Computed values

Crystal & Space group & Case & Functional & Remark & Result \\
\hline
alpha-V2O5 & Pmmn & Se substituting for O (1-fold site), 1 in 20 & PBEsol+DMFT & - & largest screened d-shell local moment in the paramagnetic phase 0.052 μB; largest unscreened (instantaneous) d-shell local moment 1.561 μB \\
Ti3CrRu4 & P4/mmm & neutral vacant Cr site, supercell of 32 atoms & PBEsol+DMFT & - & largest screened d-shell local moment in the paramagnetic phase 1.856 μB; largest unscreened (instantaneous) d-shell local moment 2.657 μB \\
Mg3RhAg2 & P4/mmm & (110) slab, 11.2 Å slab & PBEsol+DMFT & - & largest screened d-shell local moment in the paramagnetic phase 0.048 μB; largest unscreened (instantaneous) d-shell local moment 0.936 μB; mass enhancement m*/m 1.032 \\
copper molybdate & Cmcm & neutral vacant Mo site, supercell of 36 atoms & PBEsol+DMFT & - & largest screened d-shell local moment in the paramagnetic phase 0.951 μB; largest unscreened (instantaneous) d-shell local moment 1.050 μB \\
rock-salt indium phosphide & - & Fe dopant on an In site, with 12.5% iron & PBEsol+DMFT & - & largest screened d-shell local moment in the paramagnetic phase 2.722 μB; largest unscreened (instantaneous) d-shell local moment 2.917 μB \\
CdI2-type nickel dioxide & - & Br dopant on an O site, with 5.56% bromine & PBEsol+DMFT & - & largest screened d-shell local moment in the paramagnetic phase 0.263 μB; largest unscreened (instantaneous) d-shell local moment 1.226 μB \\
Sr2Ni3 & Cmce & (110) surface, 6.7 Å film & PBEsol+DMFT & - & largest screened d-shell local moment in the paramagnetic phase 0.328 μB; largest unscreened (instantaneous) d-shell local moment 0.979 μB; mass enhancement m*/m 1.879 \\
PdPtIn2F12 & C2/m & - & PBEsol+DMFT & - & largest screened d-shell local moment in the paramagnetic phase 1.820 μB; largest unscreened (instantaneous) d-shell local moment 1.865 μB \\
YMn2Ga2C & P4/mmm & neutral vacant Mn site, supercell of 24 atoms & PBEsol+DMFT & - & largest screened d-shell local moment in the paramagnetic phase 1.927 μB; largest unscreened (instantaneous) d-shell local moment 2.598 μB \\
Ti3VC3N & Cm & - & PBEsol+DMFT & - & largest screened d-shell local moment in the paramagnetic phase 0.088 μB; largest unscreened (instantaneous) d-shell local moment 1.729 μB; mass enhancement m*/m 1.133 \\
MnPt7Si2 & I4/mmm & - & PBEsol+DMFT & not the ground state & largest screened d-shell local moment in the paramagnetic phase 4.095 μB; largest unscreened (instantaneous) d-shell local moment 4.182 μB \\
V2Pt9Ag & P4/mmm & - & PBEsol+DMFT & - & largest screened d-shell local moment in the paramagnetic phase 0.814 μB; largest unscreened (instantaneous) d-shell local moment 2.010 μB \\
NbRhCoGa & F-43m & Sn dopant on a Ga site, sublattice concentration 1/8 & PBEsol+DMFT & - & largest screened d-shell local moment in the paramagnetic phase 1.313 μB; largest unscreened (instantaneous) d-shell local moment 1.716 μB \\
Y3Co3In & Cmcm & - & PBEsol+DMFT & - & largest screened d-shell local moment in the paramagnetic phase 0.340 μB; largest unscreened (instantaneous) d-shell local moment 1.490 μB \\
PdTaF6 & C2/m & 2D sheet, number of layers: 2 & PBEsol+DMFT & - & largest screened d-shell local moment in the paramagnetic phase 0.956 μB; largest unscreened (instantaneous) d-shell local moment 0.999 μB \\
TmCo2B2C & I4/mmm & (100) surface, 3.5 Å film & PBEsol+DMFT & - & largest screened d-shell local moment in the paramagnetic phase 0.328 μB; largest unscreened (instantaneous) d-shell local moment 1.451 μB; mass enhancement m*/m 1.539 \\